DFT results

At the GGA-PBEsol level, ordered Ga0.8Al0.2P0.8Sb0.2 (Imm2) (remark: doubtful) shows a CBM effective mass of 0.31 m₀.
According to r²SCAN, LaTiAs2 (R-3m) has a mass density of 6.175 g/cm³, a mean nearest-neighbor separation of 2.754 Å, a length of lattice vector a of 3.980 Å, a c-axis length of 19.80 Å and a mean distance d_avg of the 6 nearest atoms from the Ti site of 2.669 Å.
At the HISS level, TaRh2B4 (Immm) (+0.75% [001] uniaxial strain) shows a D(E) averaged from about 0.2 eV below to about 0.2 eV above E_F of 0.165 states/eV per atom, an elastic strain energy of 0.837 meV/atom and a uniaxial stress σ (positive in tension) of 3.902 GPa.
According to GGA-PBEsol, Cu2HgSiSe2Te2 (Fmm2) (remark: without LO-TO splitting) has a highest-frequency Γ mode without LO–TO splitting of 372 cm^-1.
According to LDA, ordered Ba0.5Sr0.5CaOTe (P3m1) ((0001) biaxial strain, ε = +3.6%) has an ε_∞ (isotropic average) of 4.620, a long-wavelength index of refraction (isotropic average) of 2.150 and a birefringence Δn (n_e − n_o) of -0.021.
According to RPA@r2SCAN, MgHfIrAl (F-43m) has a ΔH_f of -0.65 eV per atom.
According to PET-OMat-S (machine-learned potential), TaWV4 (Cmmm) has a bulk elastic modulus of 187 GPa.
According to HSEsol, YNiB2 (Amm2) (+1.5% [100] uniaxial strain) has a calculated VBM–CBM gap of 0.00 eV.
According to HSE, Zr5Hg (P4/mmm) has a calculated VBM–CBM gap of 0.00 eV.
According to r²SCAN, TaNi (P21/m) has a volume per atom of 14.1 Å³ per atom.
At the GGA-PBEsol level, paramontroseite VO2 ((010) biaxial strain, ε = +1.2%) shows a minimum optical phonon frequency ω_min at the Γ point (imaginary modes negative) of 58.05 cm^-1.
At the GGA-PBEsol level, Cs2AgRhH6 (P-3m1) shows a volume per atom of 17.5 Å³ per atom.
According to r2SCAN0, Li2CN2 (R-3m) has a calculated VBM–CBM gap of 6.26 eV.
At the PET-OMat-S+D3(BJ) (machine-learned potential) level, W2MoS6 (Cm) ((001) biaxial strain, ε = +1.2%) shows an elastic strain energy of 2.139 meV/atom and an average in-plane stress (tensile positive) of 1.571 GPa.
According to SevenNet-0 (machine-learned potential), LaRhF6 (R-3) has a bulk elastic modulus of 14 GPa.
At the rVV10 level, TaPt2S3Se3 (P3m1) (-0.8% uniaxial strain along [1-100]) (remark: without LO-TO splitting) shows a highest-frequency Γ mode without LO–TO splitting of 313 cm^-1.